Computed values

Q: What does LAK on r²SCAN geometries give for an In atom (bonded to 6 O; 3.47 Å from the defect) at an O vacancy holding two H (charge +2; as one H on metal and a hydroxyl; the missing O was bonded to 4 In; nearest metals In at 2.1 Å, In at 2.3 Å, In at 2.3 Å, In at 2.6 Å and Ga at 3.5 Å) in amorphous 3:1:2 indium-gallium-zinc oxide (remark: such values missed their lab check, which had only other elements; a learned potential made the glass)?
A: The ¹¹⁵In NQCC (C_Q) is -368 MHz.

Task: estimate the HSE06 on r²SCAN geometries result for an In atom (bonded to 5 O; 3.66 Å from the defect) at an O vacancy holding two H (charge 0; as two H on metals; the missing O was bonded to 3 In and 1 Zn; nearest metals In at 2.1 Å, In at 2.1 Å, Zn at 2.3 Å, In at 2.5 Å and Zn at 2.9 Å) in amorphous 3:1:1 indium-gallium-zinc oxide (remark: such values missed their lab check, which had only other elements; a learned potential made the glass).
Answer: ¹¹⁵In NQCC (C_Q) 211 MHz

Task: estimate the HSE06 on r²SCAN geometries result for an In atom (bonded to 5 O; to 6 O without the defect; 3.57 Å from the defect) at an O vacancy (charge +2; the missing O was bonded to 3 Ga; nearest metals Ga at 1.9 Å, Ga at 2.1 Å, Ga at 2.4 Å, Ga at 3.3 Å and Ga at 3.3 Å) in amorphous 1:3:2 indium-gallium-zinc oxide (remark: such values missed their lab check, which had only other elements; a learned potential made the glass; includes a lasting rearrangement of the glass).
Answer: ¹¹⁵In NQCC (C_Q) -302 MHz

Task: estimate the LAK on r²SCAN geometries result for an In atom (bonded to 6 O; 3.01 Å from the defect) at interstitial H (charge -1; as a hydroxyl; nearest metals Ga at 2.4 Å, Ga at 2.6 Å, Zn at 2.7 Å, Ga at 2.8 Å and In at 3.0 Å) in amorphous 1:4:1 indium-gallium-zinc oxide (remark: such values missed their lab check, which had only other elements; a learned potential made the glass; it may ionize in a larger cell; metals trap two of the electrons, and in HSE06 such forms are almost never as stable as charge +1).
Answer: ¹¹⁵In NQCC (C_Q) 169 MHz

Task: estimate the LAK on r²SCAN geometries result for an In atom (bonded to 6 O at 2.09 to 2.42 Å) in amorphous In-Zn mixed oxide with a molar In-to-Zn ratio of 2:1 (quenched structure 3, no defects) (remark: such values missed their lab check, which had only other elements; a learned potential made the glass).
Answer: ¹¹⁵In NQCC (C_Q) -201 MHz

Task: estimate the HSE06 on r²SCAN geometries result for an In atom (bonded to 5 O; to 6 O without the defect; 2.62 Å from the defect) at an O vacancy (charge 0; the missing O was bonded to 3 In and 1 Zn; nearest metals In at 1.7 Å, Zn at 1.8 Å, In at 2.1 Å, In at 2.6 Å and Zn at 3.5 Å) in amorphous 2:1:2 indium-gallium-zinc oxide (remark: such values missed their lab check, which had only other elements; a learned potential made the glass).
Answer: ¹¹⁵In NQCC (C_Q) 181 MHz

Q: What does HSE06 on r²SCAN geometries give for an In atom (bonded to 5 O; to 4 O without the defect; 3.45 Å from the defect) at interstitial H (charge -1; as H on metal; nearest metals Zn at 1.7 Å, In at 1.8 Å, Ga at 2.8 Å, In at 3.3 Å and In at 3.4 Å) in amorphous In-Ga-Zn oxide (In:Ga:Zn = 4:1:1) (remark: such values missed their lab check, which had only other elements; a learned potential made the glass; usually not the lowest form at this charge)?
A: The ¹¹⁵In NQCC (C_Q) is 133 MHz.

Task: estimate the HSE06 on r²SCAN geometries result for an In atom (bonded to 6 O; 3.94 Å from the defect) at interstitial H (charge +1; as a hydroxyl; nearest metals Zn at 2.4 Å, In at 2.5 Å, Zn at 2.5 Å, Ga at 2.6 Å and Zn at 2.7 Å) in amorphous 3:2:1 indium-gallium-zinc oxide (remark: such values missed their lab check, which had only other elements; a learned potential made the glass).
Answer: ¹¹⁵In NQCC (C_Q) 263 MHz

Task: estimate the HSE06 on r²SCAN geometries result for an In atom (with a share of the trapped electrons; neighbours O at 2.17, 2.20, 2.23, 2.24 and 2.24 Å; nearest metal Zn at 3.17 Å; 2.1 Å from the defect) at an O vacancy (charge 0; the missing O was bonded to 2 In and 2 Zn; nearest metals Zn at 1.7 Å, In at 2.1 Å, In at 2.1 Å, Zn at 2.7 Å and Zn at 3.3 Å) in amorphous In-Zn mixed oxide with a molar In-to-Zn ratio of 1:2 (remark: such values missed their lab check, which had only other elements; a learned potential made the glass; it may ionize in a larger cell).
Answer: ¹¹⁵In NQCC (C_Q) -146 MHz and EFG asymmetry parameter η 0.55

Task: estimate the r²SCAN result for an In atom (with a share of the trapped electrons; neighbours O at 2.03, 2.15 and 2.17 Å; nearest metal Zn at 2.50 Å; 1.77 Å from the defect) at an O vacancy with one H 3.4 Å away (charge -1; as H on metal; the missing O was bonded to 4 Zn; the metals nearest to the vacant site are In at 1.8 Å, Zn at 1.9 Å, Zn at 1.9 Å, Zn at 2.7 Å and Zn at 3.1 Å) in amorphous In-Zn mixed oxide with a molar In-to-Zn ratio of 1:3 (remark: such values missed their lab check, which had only other elements; a learned potential made the glass; it may ionize in a larger cell; metals trap two of the electrons, and in HSE06 such forms are almost never as stable as charge +1).
Answer: ¹¹⁵In NQCC (C_Q) -370 MHz and EFG asymmetry parameter η 0.64

Task: estimate the LAK on r²SCAN geometries result for an In atom (bonded to 5 O and 1 H; to 6 O without the defect; 1.94 Å from the defect) at an O vacancy holding one H (charge -1; as H on metal; the missing O was bonded to 3 In and 1 Zn; nearest metals In at 2.1 Å, Zn at 2.3 Å, In at 2.4 Å, In at 2.4 Å and In at 3.1 Å) in amorphous In-Ga-Zn oxide (In:Ga:Zn = 1:3:6) (remark: such values missed their lab check, which had only other elements; a learned potential made the glass; it may ionize in a larger cell; metals trap two of the electrons, and in HSE06 such forms are almost never as stable as charge +1).
Answer: ¹¹⁵In NQCC (C_Q) 240 MHz

Task: estimate the r²SCAN result for an In atom (bonded to 6 O; 3.52 Å from the defect) at an O vacancy holding one H (charge -1; as H on metal; the missing O was bonded to 2 In and 2 Zn; nearest metals In at 1.6 Å, In at 2.0 Å, Zn at 2.1 Å, Zn at 3.2 Å and Zn at 3.5 Å) in amorphous In-Ga-Zn oxide (In:Ga:Zn = 5:1:3) (remark: such values missed their lab check, which had only other elements; a learned potential made the glass; metals trap two of the electrons, and in HSE06 such forms are almost never as stable as charge +1).
Answer: ¹¹⁵In NQCC (C_Q) -201 MHz and EFG asymmetry parameter η 0.33

Task: estimate the r²SCAN with semicore states result for an In atom (bonded to 6 O at 2.07 to 2.44 Å) in amorphous In-Ga oxide (In:Ga = 1:5) (defect-free, quenched sample 5) (remark: such values missed their lab check, which had only other elements; a learned potential made the glass).
Answer: ¹¹⁵In NQCC (C_Q) 364 MHz

Q: What does r²SCAN give for an In atom (bonded to 6 O; to 5 O without the defect; 3.54 Å from the defect) at an O vacancy (charge 0; the missing O was bonded to 2 In, 1 Ga and 1 Zn; nearest metals Zn at 1.6 Å, Ga at 1.7 Å, In at 2.4 Å, In at 2.6 Å and In at 3.5 Å) in amorphous 2:3:1 indium-gallium-zinc oxide (remark: such values missed their lab check, which had only other elements; a learned potential made the glass; the sign means little, as η is near 1)?
A: The ¹¹⁵In NQCC (C_Q) is 257 MHz and the EFG asymmetry parameter η is 0.98.

Task: estimate the r²SCAN with semicore states result for an In atom (bonded to 6 O at 2.07 to 2.23 Å) (the higher in coupling of 2 such) in amorphous 2:1:1 indium-gallium-zinc oxide (quenched structure 8, no defects) (remark: such values missed their lab check, which had only other elements; a learned potential made the glass; the sign means little, as η is near 1).
Answer: ¹¹⁵In NQCC (C_Q) 138 MHz

Q: What does LAK on r²SCAN geometries give for an In atom (bonded to 5 O at 2.07 to 2.26 Å) in amorphous In-Zn mixed oxide with a molar In-to-Zn ratio of 5:1 (quenched structure 3, no defects) (remark: such values missed their lab check, which had only other elements; a learned potential made the glass)?
A: The ¹¹⁵In NQCC (C_Q) is 181 MHz.

Task: estimate the LAK on r²SCAN geometries result for an In atom (bonded to 5 O; 3.20 Å from the defect) at an O vacancy holding one H (charge -1; as H on metal; the missing O was bonded to 3 In; nearest metals In at 1.7 Å, In at 1.8 Å, In at 2.2 Å, Zn at 3.1 Å and In at 3.2 Å) in non-crystalline InGaZnO4 (remark: such values missed their lab check, which had only other elements; a learned potential made the glass; it may ionize in a larger cell; metals trap two of the electrons, and in HSE06 such forms are almost never as stable as charge +1; the sign means little, as η is near 1).
Answer: ¹¹⁵In NQCC (C_Q) -194 MHz

Q: What does HSE06 on r²SCAN geometries give for an In atom (bonded to 6 O; 3.64 Å from the defect) at an O vacancy with one H 4.3 Å away (charge -1; as H on metal; the missing O was bonded to 2 In and 2 Zn; the metals nearest to the vacant site are In at 1.7 Å, Zn at 1.9 Å, Zn at 2.0 Å, Zn at 2.6 Å and Zn at 3.3 Å) in amorphous In-Ga-Zn oxide (In:Ga:Zn = 1:1:2) (remark: such values missed their lab check, which had only other elements; a learned potential made the glass; it may ionize in a larger cell; metals trap two of the electrons, and in HSE06 such forms are almost never as stable as charge +1; includes a lasting rearrangement of the glass)?
A: The ¹¹⁵In NQCC (C_Q) is 147 MHz.

Q: What does LAK on r²SCAN geometries give for an In atom (bonded to 5 O; 2.57 Å from the defect) at an O vacancy (charge +2; the missing O was bonded to 3 In; nearest metals In at 2.5 Å, In at 2.6 Å, In at 2.9 Å, Ga at 3.1 Å and In at 3.2 Å) in amorphous In-Ga mixed oxide with a molar In-to-Ga ratio of 3:1 (remark: such values missed their lab check, which had only other elements; a learned potential made the glass; includes a lasting rearrangement of the glass)?
A: The ¹¹⁵In NQCC (C_Q) is 116 MHz.

Q: What does HSE06 on r²SCAN geometries give for an In atom (bonded to 5 O and 1 H; to 6 O without the defect; 2.06 Å from the defect) at an O vacancy holding one H (charge +1; as H on metal; the missing O was bonded to 2 In and 1 Ga; nearest metals Ga at 1.9 Å, In at 2.1 Å, In at 2.2 Å, In at 3.4 Å and In at 3.6 Å) in amorphous In-Ga oxide (In:Ga = 2:1) (remark: such values missed their lab check, which had only other elements; a learned potential made the glass)?
A: The ¹¹⁵In NQCC (C_Q) is -225 MHz.

Q: What does LAK on r²SCAN geometries give for an In atom (bonded to 7 O; to 6 O without the defect; 3.84 Å from the defect) at an O vacancy (charge +2; the missing O was bonded to 3 In and 1 Ga; nearest metals In at 2.0 Å, In at 2.1 Å, Ga at 2.3 Å, In at 2.5 Å and Ga at 3.3 Å) in amorphous In-Ga mixed oxide with a molar In-to-Ga ratio of 1:1 (remark: such values missed their lab check, which had only other elements; a learned potential made the glass)?
A: The ¹¹⁵In NQCC (C_Q) is -188 MHz.

Task: estimate the r²SCAN result for an In atom (bonded to 5 O; 3.20 Å from the defect) at an O vacancy with one H 2.5 Å away (charge -1; as H on metal; the missing O was bonded to 2 In and 1 Ga; the metals nearest to the vacant site are In at 1.4 Å, Ga at 1.6 Å, In at 2.2 Å, In at 3.2 Å and In at 3.5 Å) in amorphous 10:1:1 indium-gallium-zinc oxide (remark: such values missed their lab check, which had only other elements; a learned potential made the glass; metals trap two of the electrons, and in HSE06 such forms are almost never as stable as charge +1).
Answer: ¹¹⁵In NQCC (C_Q) -244 MHz and EFG asymmetry parameter η 0.32

Q: What does LAK on r²SCAN geometries give for an In atom (bonded to 5 O at 2.07 to 2.14 Å) in amorphous 5:1:6 indium-gallium-zinc oxide (quenched structure 5, no defects) (remark: such values missed their lab check, which had only other elements; a learned potential made the glass)?
A: The ¹¹⁵In NQCC (C_Q) is 160 MHz.

Task: estimate the r²SCAN result for an In atom (bonded to 5 O; 2.29 Å from the defect) at an O vacancy (charge +2; the missing O was bonded to 3 In and 1 Zn; nearest metals In at 2.3 Å, In at 2.3 Å, In at 2.4 Å, Zn at 2.8 Å and Zn at 3.3 Å) in amorphous 2:1:3 indium-gallium-zinc oxide (remark: such values missed their lab check, which had only other elements; a learned potential made the glass).
Answer: ¹¹⁵In NQCC (C_Q) 277 MHz and EFG asymmetry parameter η 0.34

Q: What does r²SCAN give for an In atom (bonded to 5 O; 3.37 Å from the defect) at an O vacancy holding two H (charge +2; as one H on metal and a hydroxyl; the missing O was bonded to 4 Zn; nearest metals Zn at 1.9 Å, Zn at 2.0 Å, Zn at 2.2 Å, Zn at 2.4 Å and Zn at 2.7 Å) in amorphous In-Zn mixed oxide with a molar In-to-Zn ratio of 1:5 (remark: such values missed their lab check, which had only other elements; a learned potential made the glass)?
A: The ¹¹⁵In NQCC (C_Q) is -162 MHz and the EFG asymmetry parameter η is 0.83.

Task: estimate the LAK on r²SCAN geometries result for an In atom (bonded to 6 O; 2.59 Å from the defect) at an O vacancy (charge +2; the missing O was bonded to 3 In; nearest metals In at 2.3 Å, In at 2.3 Å, In at 2.6 Å, In at 3.0 Å and In at 3.5 Å) in amorphous In2O3 (remark: such values missed their lab check, which had only other elements; a learned potential made the glass; includes a lasting rearrangement of the glass).
Answer: ¹¹⁵In NQCC (C_Q) 204 MHz

Task: estimate the HSE06 on r²SCAN geometries result for an In atom (neighbours O at 2.13, 2.14, 2.19, 2.23 and 2.29 Å; H at 1.95 Å; nearest metal Zn at 3.12 Å; 1.94 Å from the defect) at an O vacancy holding two H (charge 0; as two H on metals; the missing O was bonded to 3 In; nearest metals In at 1.9 Å, In at 2.3 Å, In at 2.4 Å, Zn at 3.2 Å and Zn at 3.3 Å) in amorphous In-Zn mixed oxide with a molar In-to-Zn ratio of 1:1 (remark: such values missed their lab check, which had only other elements; a learned potential made the glass; includes a lasting rearrangement of the glass).
Answer: ¹¹⁵In NQCC (C_Q) 176 MHz and EFG asymmetry parameter η 0.14

Q: What does LAK on r²SCAN geometries give for an In atom (bonded to 5 O; to 6 O without the defect; 2.40 Å from the defect) at an O vacancy (charge +2; the missing O was bonded to 2 In and 1 Ga; nearest metals Ga at 2.1 Å, In at 2.2 Å, In at 2.4 Å, Ga at 2.9 Å and Ga at 3.4 Å) in amorphous In-Ga oxide (In:Ga = 1:2) (remark: such values missed their lab check, which had only other elements; a learned potential made the glass)?
A: The ¹¹⁵In NQCC (C_Q) is 213 MHz.